Computed values

CaBiO₂Cl [P2₁/m], (010) face, 6.1 Å film by HSE06 => mean nearest-neighbor separation 2.241 Å, separation of the film's two opposite outermost atomic planes 4.129 Å, shortest nearest-neighbor distance 2.035 Å
NbCoGe [P6₃mc], (112̄0) face, 6.0 Å film by r2SCAN => mean nearest-neighbor separation 2.421 Å, separation of the film's two opposite outermost atomic planes 4.263 Å, shortest nearest-neighbor distance 2.385 Å
Ti3Ir2In3 [P-62m], (10-10) surface, 12.6 Å film by r2SCAN => mean nearest-neighbor separation 2.666 Å, separation of the film's two opposite outermost atomic planes 11.59 Å, shortest nearest-neighbor distance 2.472 Å
RuAl₆Si₂ [P6̄2m], (101̄0) face, 11.7 Å film by r2SCAN => mean nearest-neighbor separation 2.501 Å, separation of the film's two opposite outermost atomic planes 9.854 Å, shortest nearest-neighbor distance 2.432 Å